Formula	Space group	Case	Theory	Remark	Result
otherwise chlorine-terminated Si(001)-2×1 surface	-	reaction NH3(g) → NH2* + H* (dissociative adsorption) at the two atoms of one dimer (bare Si and bare Si), 2.36 nm² cell	r2SCAN+rVV10	this method missed its lab check on barriers	activation barrier (from the adsorbed state) 1.05 eV; transition-state energy (relative to the separated reactants) -0.93 eV; reverse barrier 1.72 eV
hexagonal La2O3	P-3m1	interstitial Pd	HSE	a lower state may be missing; less sure for a partly filled d or f shell; r2SCAN misplaces the host's 4f levels; the host's gap may be too narrow; this method missed its lab check	transition level above valence band (+4/+2) 1.00 eV; transition level below conduction band (+4/+2) 4.28 eV; transition level above valence band (+2/+1) 2.11 eV; transition level below conduction band (+2/+1) 3.16 eV; transition level above valence band (+1/0) 2.59 eV; transition level below conduction band (+1/0) 2.69 eV
substitutional Ti at the Si site 0.3 Å below the Ni/Si-terminated NiSi(111) surface	-	axes b < a < c, Ti relaxes off the site	rev-vdW-DF2	-	height of Ti above the clean surface's top atoms -0.16 Å; displacement of Ti from the lattice site 0.82 Å; distance from Ti to the nearest Ni 2.35 Å; distance from Ti to the nearest Si 2.68 Å; Bader charge of Ti 1.24 e; largest displacement of a host atom 0.25 Å
an isolated pair of neutral As and Y atoms	-	lowest electronic state found	scalar-relativistic r2SCAN	-	highest occupied orbital energy (2.2 Å apart) -4.24 eV
isolated neutral Te–Re atom pair	-	lowest electronic state found, head-on collision, by centre-of-mass energy	scalar-relativistic Hartree-Fock	not checked against measurements	distance of closest approach (at 1000 eV) 0.754 Å; distance of closest approach (at 3000 eV) 0.555 Å
amorphous gallium zinc oxide with an atomic Ga:Zn ratio of 1:5	-	Zn atom (bonded to 5 O at 1.92 to 2.30 Å), defect-free, quenched sample 1	r²SCAN	such values missed their lab check; a learned potential made the glass	quadrupole coupling C_Q of ⁶⁷Zn -18.2 MHz; field-gradient asymmetry η 0.75
rutile SnO2	P42/mnm	Al on Sn's site, charge -1, atom: O with 1 Al at 1.95 Å and 2 Sn at 2.04 to 2.06 Å, 2.0 Å from the defect	r2SCAN ΔSCF	such values missed their lab check	core-level O 1s binding-energy shift (relative to the perfect crystal) -0.73 eV; initial-state part of the O 1s shift (relative to the perfect crystal) -0.83 eV; final-state (screening) part of the O 1s shift (relative to the perfect crystal) 0.10 eV
CH3C(C)CH2 adsorbed on Ru(10-11)	-	-	rev-vdW-DF2	-	shortest bond from adsorbate C to surface Ru 2.07 Å; longest C-C bond length within the adsorbate 1.51 Å; longest C-H bond length within the adsorbate 1.14 Å
the gas-phase dissociative ionization e⁻ + CuBr2 → CuBr + Br⁺ + 2 e⁻	-	-	B2GP-PLYP-D3(BJ)//ωB97X-D3(BJ)	not checked against measurements; the double hybrid and the other functionals disagree	thermochemical threshold energy at 0 K 12.97 eV
gaseous FeF2(CO)4	-	name: tetracarbonyldifluoroiron	B2GP-PLYP-D3(BJ)//ωB97X-D3(BJ)	not checked against measurements; a ground state's spin is unsure; spin-contaminated	vertical electron affinity 1.31 eV; adiabatic electron affinity (the anion is rearranged) 2.69 eV
glassy SiO2	-	reaction Si-O + H2S → Si-SH + H-O of one molecule with one Si-O bond, at one 1.62 Å bond picked as typical, with the attacked Si bonded to 4 O, and the leaving O to 2 Si at an angle of 128° to the bond	PBE0-D3(BJ) on r2SCAN+rVV10 geometries	not checked against measurements; a learned potential made the glass	energy of the molecule beside the bond before it reacts (relative to the free gas and the empty glass) 0.48 eV
free-standing (010) slab of monoclinic (P21/c) Hf0.5Zr0.5O2 with 6 cation layers	-	Hf and Zr in alternate planes, with 2 × (O replaced by NH) on each face per 27 Å² cell	r2SCAN+rVV10	not checked against measurements; sensitive to the arrangement of H; the k-mesh can miss a band edge	electron affinity (from the bulk band edge, mean of both faces) 1.57 eV
atomic Ti adlayer on Si-terminated C49-TiSi2(021) (a < c < b)	-	1.36 nm² cell	rev-vdW-DF2	not checked against measurements	mean formation energy per adsorbate (0.7 per nm², against Ti(s)) -0.47 eV; mean formation energy per adsorbate (3.7 per nm², against Ti(s)) -0.28 eV; mean formation energy per adsorbate (18.4 per nm², against Ti(s)) -0.07 eV
aqueous cleavage of the Si-O bond of Si(OH)2-O in the ring Si(OH)2O(Si(OH)2O)3 (a cluster model of SiO2) by acid hydrolysis with H3O⁺	-	3 further explicit waters, etchant at 1 mol/L, associative path	ωB97M-V/C-PCM//B3LYP-D4	this method missed its lab check; the change with temperature is unreliable; probably too high, as the hydronium must stay beside the bond	log10 of the Eyring rate per bond in s⁻¹ (80 °C, 1 mol/L of etchant) -1.1; log10 of the Eyring rate per bond in s⁻¹ (160 °C, 1 mol/L of etchant) -0.6
the aqueous cleavage of the Si-O bond of Si(OH)2F-OSi(OH)3 (a cluster model of SiO2) by water (helped by H2PO4⁻)	-	3 further explicit waters, etchant at 1 mol/L, associative path	r2SCAN-D4/SMD//B3LYP-D4	this method missed its lab check	Gibbs energy of the product complex relative to the separated reactants (25 °C) -13.5 kJ/mol
an O vacancy near the interface of amorphous SiO2 on amorphous InGaZnO4 (model 2)	-	1.8 Å into the amorphous SiO2 from interface 1, total charge +1, reaction: among the atoms of Si-H-Si, a step that breaks In-O, In-O, Zn-O, O-Si and Si-H and forms In-O, In-O, Si-Si and O-H	HSE06 + transition-state theory with a kT/h prefactor	one path at one site in one model; a more direct path may be much lower; more than one step, with one saddle converged; not checked against measurements	log10 of the zero-point-corrected forward rate per second (at 125 °C) -30.2; log10 of the zero-point-corrected forward rate per second (at 400 °C) -12.3